VWPt6 in P-6m2, neutral H interstitial, 24-atom cell by HISS → density of states within about 0.4 eV of the Fermi level 0.300 states/eV per atom
Cd1 Gd1 Pd1 in P31m by DFT-PBEsol → lattice constant a 7.533 Å, lattice constant c 3.898 Å
O1 Sc3 Zn1 in P63/m, F incorporated on the O sublattice, 1 in 6 by DFT-r2SCAN → density of states within about 0.4 eV of the Fermi level 0.877 states/eV per atom
As3 Mg2 Nb1 in Cmc21 by DFT-r2SCAN → energy of formation -0.47 eV/atom
ZrTi2Sn2Se10, neutral Ti vacancy in a sheet, 30-atom cell by HSEsol (remark: doubtful: the moment doesn't fit the electron count, so bands are partly filled on this k-mesh) → computed widest gap near the Fermi level 0.459 eV, computed gap between filled and empty levels 0.000 eV, net spin moment of the cell 1 μB, largest spin moment on one atom 0.297 μB
(010)-oriented Ga2 O7 V2 surface in C2/m, 8.5 Å film by r²SCAN+rVV10 → net moment 0.18 μB/atom
(110)-oriented Ga2 In3 Te5 surface in I4/mmm, 6.1 Å film by DFT-HSE06 → computed band gap 0.00 eV
Ge3Sn3Pb2 in C2 by DFT-PBEsol → volume 31.4 Å³/atom